DFT results

Calculations on the reaction AlMe2(OiPr) → AlC4H10O* + CH3* (AlMe2(OiPr) = isopropoxodimethylaluminium) on non-crystalline SiO2 with 4.1 surface OH groups per square nanometer (1.45 nm² periodic slab, gas held at 10 Pa) with transition-state theory on optB88-vdW//r2SCAN+rVV10 (remark: r2SCAN+rVV10 missed its lab check on sticking probabilities; one patch of a glass that a learned potential made; the adsorbed and transition states count from slightly different forms of the surface; the slab has a lower form; with estimated vibrations) yield a log10 of the net rate per site in s⁻¹ at 150 °C, ignoring competing reactions of -32.0, a log10 of the net rate per site in s⁻¹ at 250 °C, ignoring competing reactions of -23.4, a log10 of the net rate per site in s⁻¹ at 350 °C, ignoring competing reactions of -18.7 and a log10 of the net rate per site in s⁻¹ at 450 °C, ignoring competing reactions of -16.5.